At the GGA-PBEsol level, NbTiCN (P-6m2) (on the lattice of NbMoCN) shows a density of states within about 0.2 eV of the Fermi level of 0.408 states/eV per atom.

At the WC level, WMn2Pt (P4/mmm) (+1.6% uniaxial strain along [110], other dimensions held) shows a density of states within about 0.2 eV of the Fermi level of 0.827 states/eV per atom, a mean Fermi velocity of 3.644 10⁵ m/s, a spin polarisation near the Fermi level of -37.01 % and a largest spin moment on one atom of 1.345 μB.

According to PET-OMAD-S (machine-learned potential), KLiCdTe$_{2}$ (I-4m2, No. 119) (remark: without LO-TO splitting) has a highest zone-center phonon frequency of 284 cm-1.

According to r²SCAN, Zr$_{2}$P$_{2}$O (C2/m, No. 12) (remark: without LO-TO splitting) has a highest zone-center phonon frequency of 599 cm-1.

At the r²SCAN level, SbNO (I2$_{1}$2$_{1}$2$_{1}$, No. 24) (remark: doubtful: two programs disagree under PBEsol) shows a mean linear thermal expansion coefficient at 300 K of 3.688 10⁻⁶/K.

At the GGA-PBEsol level, B$_{2}$NP (R3m, No. 160) shows an elastic constant C44 of 180.6 GPa, a Poisson's ratio (Hill average) of 0.169, a Vickers hardness (empirical estimate) of 28.58 GPa, a longitudinal speed of sound in a polycrystal of 12.23 km/s, a transverse speed of sound in a polycrystal of 7.721 km/s and an elastic Debye temperature of 1229 K.

According to r²SCAN, YRuGe3 (I4mm) has a density of states within about 0.2 eV of the Fermi level of 0.345 states/eV per atom.

At the HSE level, TaMoCN (P-3m1, No. 164) shows a density of states within about 0.2 eV of the Fermi level of 0.178 states/eV per atom, a shear modulus (Hill average) of 240.4 GPa, a Young's modulus (Hill average) of 587.0 GPa, an elastic constant C11 of 586.5 GPa, an elastic constant C12 of 205.6 GPa and an elastic constant C13 of 190.8 GPa.

At the LDA level, Mg$_{2}$STe (R3m, No. 160) shows a formation energy of -1.11 eV/atom.

At the LDA level, Ca2IrAgC (P4/mmm) shows a density of states within about 0.2 eV of the Fermi level of 0.357 states/eV per atom.

According to r²SCAN+D3(BJ), Zn$_{2}$SiGeSe$_{6}$ (R3, No. 146) (+1.5% [0001] uniaxial strain, lateral dimensions fixed) has an energy relative to the unstrained cell of 0.546 meV/atom and a uniaxial stress, positive in tension of 0.516 GPa.

At the r²SCAN level, CuTaO$_{3}$ (R-3, No. 148) (remark: doubtful) shows a hole mass (harmonic mean over directions) of 4.583 m_e.

At the GGA-PBEsol level, Pt$_{3}$S$_{2}$ (R32, No. 155) shows a volume of 16.8 Å³/atom.

According to GGA-PBEsol, ZnTlAlSe$_{2}$STe (P1, No. 1) has a formation energy of -0.50 eV/atom.

According to MACE-MPA-0 (machine-learned potential), NaCa2TaO5 (Immm) has a shear modulus (Hill average) of 47.18 GPa, a Young's modulus (Hill average) of 124.1 GPa, a Poisson's ratio (Hill average) of 0.316, a longitudinal speed of sound in a polycrystal of 6.144 km/s, a transverse speed of sound in a polycrystal of 3.189 km/s and an elastic Debye temperature of 436.0 K.

At the r²SCAN level, Sc$_{3}$In$_{2}$GaN$_{6}$ (P3m1, No. 156) (under +3.38% shear between [1-100] and [0001]) shows a calculated smallest direct gap of 1.605 eV.